DFT results

compound & symmetry & method & min. optical phonon freq. at Γ (imag. as negative) [cm⁻¹] \\
\hline
GaBiSe2 & R-3m & MACE-MPA-0 (machine-learned potential) & 46.20 \\